r²SCAN predicts that Hf4C2O [C2/m] has an elastic stiffness C44 of 124 GPa, an elastic stiffness C55 of 106 GPa, an elastic stiffness C66 of 140 GPa, an elastic stiffness C15 of 32.0 GPa, an elastic stiffness C25 of -24.0 GPa and an elastic stiffness C35 of -37.3 GPa.

r²SCAN gives CaYPt2 [Amm2] a N(E_F) including spin-orbit coupling of 0.45 per eV per atom and a SOC-corrected cohesive energy of 5.22 eV per atom.

r²SCAN gives Zr6IrIn [R-3] a N(E_F) including spin-orbit coupling of 1.03 per eV per atom.

r²SCAN gives SrYIn2 [P4/mmm] an indium electric field gradient (V_zz) of 1.38 ×10²¹ V/m², an asymmetry parameter of the electric field gradient at In of 0.00, an In NQCC (absolute value) of 25.8 MHz and a highest nuclear quadrupole resonance frequency of indium of 4.30 MHz.